Calculated properties

[HSE06 on r²SCAN+rVV10 geometries] slab model of the monoclinic HfO2 (001) surface (P21/c, free-standing, 8 cation layers), 2 H2O adsorbed on each surface per 26 Å² cell (remark: not checked against measurements; sensitive to the arrangement of H; the k-mesh can miss a band edge): electron affinity (from the bulk band edge, mean of both faces) = 1.34 eV
[r²SCAN+rVV10] free-standing (100) slab of tetragonal (P42/nmc) Hf0.5Zr0.5O2 with 8 cation layers, indexed using lattice parameters 3.6, 3.6 and 5.2 Å, Hf planes alternating with Zr planes, 2 exchange(s) of type O → 2 F per 37 Å² on each of the two surfaces (remark: not checked against measurements; it may have no barrier to the lower form; only metastable; the k-mesh can miss a band edge): electron affinity (from the bulk band edge, mean of both faces) = 5.10 eV
[r²SCAN+rVV10] substrate-free ZrO2 film 6 cation layers thick, cut parallel to the (100) plane of the antipolar Pbca crystal, indexed using lattice constants 10.1 × 5.3 × 5.1 Å, O-to-N exchange, 1 × (3 O out, 2 N in) per face per lateral cell of 27 Å² (remark: not checked against measurements; the k-mesh can miss a band edge): electron affinity (from the bulk band edge, mean of both faces) = 1.77 eV